Within HSE06 hybrid DFT, Ti_In defect near the interface between amorphous HfO2 and the amorphous In2O3 beneath it (at a depth of 3.0 Å in amorphous In2O3 from interface 1) (remark: one site in one model; a metastable level; the glass itself may hold the carrier; involves a charge at which the stack's own anions bond to each other) is found to have a trap energy E_T − E_V for the +3/+2 transition, with respect to the a-In2O3 valence band of 1.94 eV.